Simulation summary

Task: estimate the HSE06 hybrid DFT result for Pb₅Se₅S in No. 12.
Answer: calculated band gap 0.00 eV

Q: What does GGA-PBEsol give for Be₂Ag₄SiGeS₈ in No. 38?
A: The volume per atom is 18.9 Å³ per atom.

Task: estimate the GAM result for Ti₂PtAl₃ in No. 194.
Answer: volume per atom 15.5 Å³ per atom

Q: What does GW (G₀W₀@HSE06) give for KAg₃ZnC₆N₆ in No. 149 (on the lattice of KAg3CdC6N6)?
A: The calculated E_g^dir is 5.524 eV.

Q: What does HISS give for FePdSe₄ in No. 148?
A: The N(E) within ~0.4 eV of E_F is 0.332 states/eV per atom.

Q: What does CHGNet 0.3.0 (machine-learned potential) give for Zn₂MoO₅ in No. 5?
A: The volume per atom is 12.8 Å³ per atom.

Task: estimate the MACE-MPA-0 (machine-learned potential) result for KLaTi₂O₆ in No. 38 (started as Cm).
Answer: formation energy from the elements -3.20 eV per atom

Task: estimate the HSE06 hybrid DFT result for Ca₂ZrPdO₆ in No. 225.
Answer: calculated band gap 3.36 eV

Task: estimate the SevenNet-0 (machine-learned potential) result for BaIn₂SnO₆ in No. 148 (on the lattice of SrIn2SnO6).
Answer: Voigt–Reuss–Hill shear modulus 41.49 GPa, E_VRH 111.6 GPa, stiffness matrix element C11 221.2 GPa, stiffness matrix element C12 108.9 GPa, stiffness matrix element C13 78.98 GPa and stiffness matrix element C33 143.1 GPa

Task: estimate the r2SCAN+D3(BJ) result for hafnium triselenide (HfSe₃) in No. 63 (at 1 GPa) (remark: doubtful).
Answer: b-axis lattice constant 18.75 Å

Experimentally, Ar (solid, Fm-3m) has a shear modulus of 1 GPa (76.8 K, Hill average of single-crystal elastic constants), a Young's modulus of 2.6 GPa (76.8 K, Hill average of single-crystal elastic constants) and a Poisson's ratio of 0.25 (0 K, sonic).
Q: What does r2SCAN+D3(BJ) give for argon (Ar) in No. 166?
A: The Voigt–Reuss–Hill shear modulus is 1.90 GPa, the E_VRH is 4.74 GPa, the energy relative to fcc is 0.00 meV per atom and the isotropic Poisson ratio (VRH) is 0.249.

Q: What does r2SCAN+D3(BJ) give for TiPt4S4Se6 in P3m1 (+4.5% shear strain between [1-100] and [0001])?
A: The calculated band gap is 0.00 eV.

Q: What does WC give for Pb4HgSe5 in I4/mmm (remark: doubtful: it includes the strain energy of another functional's geometry)?
A: The formation energy from the elements is -0.52 eV per atom.

Task: estimate the rev-vdW-DF2 result for Sn₃Pt₂Te₁₀ in No. 164.
Answer: N(E) within ~0.4 eV of E_F 0.499 states/eV per atom

Q: What does r2SCAN0 give for Ga₄N₃P in No. 38?
A: The volume per atom is 13.2 Å³ per atom.

Task: estimate the r2SCAN+D3(BJ) result for ZrGe2S3Se3 in Cm.
Answer: calculated density 4.649 g/cc, ⟨d_NN⟩ 2.459 Å, lattice parameter a 13.87 Å, b-axis lattice constant 3.501 Å, c-axis lattice parameter 8.739 Å and interaxial angle β in the conventional cell 106.4 deg